First-principles data

Crystal & Space group & System & Functional & Remark & Result \\
\hline
Ti2InC & P63/mmc & -0.75% uniaxial strain along [0001] & DFT (r2SCAN) & - & DOS near EF (about ±0.2 eV) 0.291 states/eV per atom; strain energy 0.676 meV/atom; longitudinal stress in uniaxial tension (+) or compression (−) -1.902 GPa \\
rhombohedral InO2Ta & R-3m & - & vdW-DF-C09 & - & DOS near EF (about ±0.2 eV) 0.418 states/eV per atom; mean Fermi speed 5.915 10⁵ m/s \\
monoclinic ordered SrHf0.5Zr0.5P2 & P2/m & - & PBEsol+U & - & DOS near EF (about ±0.2 eV) 0.151 states/eV per atom \\
orthorhombic BaBi2MnOTi & Pmmm & - & BEEF-vdW & doubtful & DOS near EF (about ±0.2 eV) 0.461 states/eV per atom; spin polarization P close to the Fermi level 12.38 %; largest atomic spin magnetic moment 3.567 Bohr magnetons \\
orthorhombic IrZr5 & Cmmm & - & DFT (PBEsol) & - & DOS near EF (about ±0.2 eV) 1.439 states/eV per atom; G_Hill 34.82 GPa; VRH Young's modulus 95.46 GPa; Poisson's ratio (Hill) 0.371; isotropic aggregate VP 4.326 km s⁻¹; vt (polycrystal) 1.960 km s⁻¹ \\
trigonal In2Rh2Sn & P-3m1 & - & LDA (VWN) & - & DOS near EF (about ±0.2 eV) 0.457 states/eV per atom \\
tetragonal AlMoNbRh & P4mm & - & DFT (r2SCAN) & - & DOS near EF (about ±0.2 eV) 0.828 states/eV per atom; mean Fermi speed 3.000 10⁵ m/s; direction-averaged Drude plasma frequency 4.200 eV; basal-plane Drude plasma energy ħω_p 4.569 eV; free-carrier plasma energy in the c direction 3.341 eV; orientation-averaged ρλ product 10.17 10⁻¹⁶ Ω m² \\
hexagonal Ag5Hf & P-62m & - & SOGGA11 & - & DOS near EF (about ±0.2 eV) 0.645 states/eV per atom \\
orthorhombic C3Nb2Ta & Immm & - & DFT (PBEsol) & - & DOS near EF (about ±0.2 eV) 0.330 states/eV per atom; G_Hill 217.8 GPa; VRH Young's modulus 535.2 GPa; direction-averaged Drude plasma frequency 7.215 eV; orientation-averaged ρλ product 7.939 10⁻¹⁶ Ω m²; Poisson's ratio (Hill) 0.229 \\
orthorhombic Al3Zr2 & Fdd2 & - & r2SCAN+D3(BJ)+SOC & - & DOS near EF (about ±0.2 eV) 0.518 states/eV per atom \\
Ca2PtIn & P4/mmm & - & OFR2 & - & DOS near EF (about ±0.2 eV) 0.484 states/eV per atom \\
orthorhombic Mo2Si6Zr & C222 & - & WC & doubtful: the average over energy may be far from the value at the Fermi level itself, and can even change the other way & DOS near EF (about ±0.2 eV) 0.300 states/eV per atom \\
orthorhombic B4NbTa2 & Immm & - & mBEEF & - & DOS near EF (about ±0.2 eV) 0.270 states/eV per atom \\
trigonal AgZn2 & P-3m1 & - & DFT (PBEsol) & - & DOS near EF (about ±0.2 eV) 0.246 states/eV per atom; mean Fermi speed 12.29 10⁵ m/s; G_Hill 27.53 GPa; VRH Young's modulus 75.82 GPa; c11 143.8 GPa; c12 88.67 GPa \\
cubic CoCrTa2 & Fm-3m & - & hybrid DFT (HSE06) & - & DOS near EF (about ±0.2 eV) 0.427 states/eV per atom; spin polarization P close to the Fermi level 53.08 %; G_Hill 99.42 GPa; VRH Young's modulus 259.1 GPa; c11 366.9 GPa; c12 145.5 GPa \\
rhombohedral CoF6Sr & R-3m & uniaxial [1-100] strain of +2.25%, laterally clamped & DFT (PBEsol) & - & DOS near EF (about ±0.2 eV) 0.790 states/eV per atom; spin polarization P close to the Fermi level -99.97 %; largest atomic spin magnetic moment 0.738 Bohr magnetons \\
hexagonal Al5Mg & P-6m2 & - & DFT (PBEsol) & - & DOS near EF (about ±0.2 eV) 0.432 states/eV per atom; direction-averaged Drude plasma frequency 9.560 eV; basal-plane Drude plasma energy ħω_p 9.591 eV; free-carrier plasma energy in the c direction 9.498 eV; orientation-averaged ρλ product 6.901 10⁻¹⁶ Ω m²; in-plane ρ0 × λ (⊥ c) 6.705 10⁻¹⁶ Ω m² \\
orthorhombic C4NbZr3 & Cmmm & - & r2SCAN+SOC & - & DOS near EF (about ±0.2 eV) 0.215 states/eV per atom \\
tetragonal MoNW & P4/nmm & - & WC & - & DOS near EF (about ±0.2 eV) 0.422 states/eV per atom \\
trigonal MoReS3Se & P3m1 & - & HSE06+D3(BJ) & - & DOS near EF (about ±0.2 eV) 0.339 states/eV per atom \\
tetragonal AgHf2Pd3 & P4mm & +0.5% [001] uniaxial strain & DFT (r2SCAN) & - & DOS near EF (about ±0.2 eV) 0.341 states/eV per atom; strain energy 0.282 meV/atom; longitudinal stress in uniaxial tension (+) or compression (−) 0.918 GPa \\
beta-magnesium silver antimonide & - & - & hybrid DFT (HSE06) & - & DOS near EF (about ±0.2 eV) 0.099 states/eV per atom \\
tetragonal CrMgO2 & P4/mmm & - & DFT (r2SCAN) & not the ground state & DOS near EF (about ±0.2 eV) 0.208 states/eV per atom; mean Fermi speed 4.676 10⁵ m/s; spin polarization P close to the Fermi level 91.42 %; largest atomic spin magnetic moment 3.442 Bohr magnetons \\
tetragonal As2NbSi2Zr & P4mm & - & DFT (r2SCAN) & - & DOS near EF (about ±0.2 eV) 0.260 states/eV per atom; direction-averaged Drude plasma frequency 3.654 eV; basal-plane Drude plasma energy ħω_p 4.199 eV; free-carrier plasma energy in the c direction 2.189 eV; orientation-averaged ρλ product 22.09 10⁻¹⁶ Ω m²; in-plane ρ0 × λ (⊥ c) 17.15 10⁻¹⁶ Ω m² \\
orthorhombic CuHf & Pmma & - & hybrid DFT (HSE06) & - & DOS near EF (about ±0.2 eV) 1.070 states/eV per atom; mean Fermi speed 2.408 10⁵ m/s \\
tetragonal AgIn3Rh2 & P4/mmm & - & DFT (r2SCAN) & - & DOS near EF (about ±0.2 eV) 0.398 states/eV per atom; direction-averaged Drude plasma frequency 5.235 eV; basal-plane Drude plasma energy ħω_p 4.954 eV; free-carrier plasma energy in the c direction 5.757 eV; orientation-averaged ρλ product 13.76 10⁻¹⁶ Ω m²; in-plane ρ0 × λ (⊥ c) 15.08 10⁻¹⁶ Ω m² \\
Ni3Sn & P63/mmc & -1.2% uniaxial strain along [1-100] & r2SCAN+SOC & - & DOS near EF (about ±0.2 eV) 0.566 states/eV per atom; strain energy 1.316 meV/atom; longitudinal stress in uniaxial tension (+) or compression (−) -2.710 GPa \\
tetragonal MgPt2SrTa & I-4m2 & - & DFT-LDA & - & DOS near EF (about ±0.2 eV) 1.016 states/eV per atom \\
tetragonal GaScZr & I4mm & at the lattice parameters of ScZrAl & HSE12 & - & DOS near EF (about ±0.2 eV) 0.465 states/eV per atom; mean Fermi speed 4.859 10⁵ m/s \\
orthorhombic As3In4N & Amm2 & ε_biax = -2.25% in the (001) plane, all other strains zero & v2-sregTM & - & DOS near EF (about ±0.2 eV) 0.139 states/eV per atom \\
tetragonal Pt3TaZn2 & P4/mmm & - & DFT-LDA & - & DOS near EF (about ±0.2 eV) 0.362 states/eV per atom \\
rhombohedral BCa2Pt & R3m & - & mBEEF & - & DOS near EF (about ±0.2 eV) 0.794 states/eV per atom \\